Computed values

* CoMn (10-10) (R-3m), 4.9 Å thick: PET-OMat-S (machine-learned potential) surface energy per unit area 2.69 J/m2
* SnSiGe2 (11-20) (R3m), 8.2 Å thick hydrogen-passivated film: DFT-PBEsol valence band maximum below the vacuum level 4.52 eV
* SiC (I-4m2), phosphorus substituting for carbon (P_C), +1% biaxial strain in the (001) plane, 1/16 doping: DFT-PBE substitutional energy 1.94 eV
* HfTiO4 (I-4m2), (100) surface, 7.8 Å film: PBE+U (remark: doubtful: it includes the strain energy of another functional's geometry) surface energy per unit area 0.83 J/m2
* Fe (Fm-3m), (111) surface, 3.9 Å film: DFT-PBE vacuum work function 5.09 eV [observed: Fe (bcc, Im-3m): work function = 4.81 eV (single crystal, (111) face, photoemission)]
* TaNbC2 (P4/mmm): r²SCAN+D3(BJ) compression modulus 333 GPa
* FePtNi (Imm2), (100) surface, 4.0 Å film: DFT-PBE average DOS within approximately ±0.2 eV of the Fermi level 1.105 states/eV per atom, degree of spin polarisation around EF -63.70 %, maximum spin magnetic moment on a single atom 3.092 μ_B
* InAgTe2 (100) (P-42_1m), 7.3 Å thick: DFT-r2SCAN valence band maximum below the vacuum level 5.33 eV
* InS, phosphorus substituting for sulfur (P_S) in a sheet, 5.56% P-doped: DFT-r2SCAN electron affinity (EA) 5.71 eV
* AlPb2NbO6 (Pmm2): rSCAN theoretical largest spacing between adjacent energy levels near the Fermi level 2.020 eV, theoretical HOMO-LUMO energy gap ΔEHL 2.020 eV
* Ga2AlNP2, thin (010)-oriented layer, ≈7-Å-thick layer with the outermost P substituted by As, indices in the ordered crystal's lattice basis: DFT-PBE mean distance to the closest neighbouring atom 2.059 Å, thickness t measured between outermost atomic centres 6.560 Å, substituent–host NN distance in the slab 2.416 Å
* TaNbW2S8 (Imm2), neutral S vacancy (site 2 of 4), 24-atom cell, from the pure elements: PET-OMat-S (machine-learned potential) (remark: doubtful: it includes the strain energy of another functional's geometry) defect formation enthalpy ΔHf 2.44 eV
* SnGeBi4Te8 (Cm): rev-vdW-DF2 formation energy from the elements -0.21 eV atom⁻¹
* zinc-blende ZnS (F-43m), (110) surface, 17.1 Å film: DFT-PBEsol mean distance to the closest neighbouring atom 2.293 Å, separation of the film's two opposite outermost atomic planes 15.45 Å, shortest interatomic distance 2.246 Å
* Pb2ZnO3 (P4mm), Ag substituting for Zn (site 1 of 2), 1 in 4: DFT-r2SCAN (remark: doubtful: it includes the strain energy of another functional's geometry) substitutional energy 2.30 eV
* CoZnTe2 (P-3m1), (10-10) surface, 3.6 Å film: DFT-PBEsol vacuum work function 4.36 eV